Calculated properties

Calculations on P substituting for Sc at the Σ3 (112)[1-10] symmetric tilt grain boundary in L12 Al3Sc (1.22 solute atoms per nm²) with r2SCAN yield a nearest-neighbour P–Sc spacing (minimum) of 2.72 angstrom, a nearest-neighbour P–Al spacing (minimum) of 2.72 angstrom, a Q_Bader of solute P of -1.74 e and a change in grain boundary normal expansion with respect to the clean boundary of 0.02 angstrom.